Computed values

trigonal LiRhS2 (P-3m1) was studied in r2SCAN, where its mean phonon frequency (Li) equals 244 cm-1, its mean phonon frequency (Rh) equals 193 cm-1 and its mean phonon frequency (S) equals 276 cm-1.

PdSO3 (P21/m) (at 300 K) was studied in r²SCAN+rVV10, where its median speed (heat carriers along the worst direction) equals 1.6 km/s and its median lifetime (heat carriers along the worst direction) equals 11 ps.

Within r²SCAN+rVV10, VSb3Se8 (R-3m) (at 300 K) is found to have a cubic forces at classical thermal displacements percent of harmonic of 18, a four phonon percent of heat carrying phonons scattering of 5 and a tunnelling percent of conductivity of 2.

Electrons in BaSb2B2O7 (R32) was studied in r²SCAN+SOC, where its Seebeck coefficient at 900 K (doping 1e+18 per cm³) equals -689 μV/K, its Seebeck coefficient at 900 K (doping 1e+19 per cm³) equals -490 μV/K, its Seebeck coefficient at 900 K (doping 1e+20 per cm³) equals -292 μV/K and its Seebeck coefficient at 900 K (doping 1e+21 per cm³) equals -104 μV/K.

Within HSE06+SOC, electrons in monoclinic AlCa3N3 (P21/c) is found to have a Seebeck coefficient at 300 K (doping 1e+18 per cm³) of -359 μV/K, a Seebeck coefficient at 300 K (doping 1e+19 per cm³) of -177 μV/K, a Seebeck coefficient at 300 K (doping 1e+20 per cm³) of -45 μV/K and a Seebeck coefficient at 300 K (doping 1e+21 per cm³) of -54 μV/K.

Within r2SCAN, monoclinic O6SrTa2 (C2/m) (at 600 K) is found to have a lattice thermal conductivity (a) of 3.1 W/(m K), a lattice thermal conductivity (b) of 5.3 W/(m K) and a lattice thermal conductivity (c) of 2.2 W/(m K).

Within r2SCAN, rhombohedral O6TiY2Zn (R3) (at 600 K) is found to have a median free path (heat carriers) of 17 nm, a median speed (heat carriers) of 3.2 km/s and a median lifetime (heat carriers) of 4.4 ps.

tetragonal BiCa2OSbSr2 (I4mm) was studied in r²SCAN and r²SCAN+rVV10 (remark: signs depend on the cell's orientation), where its Pockels coefficient (r13) equals 1.14 pm/V, its Pockels coefficient (r51) equals 0.06 pm/V and its Pockels coefficient (r33) equals 0.02 pm/V.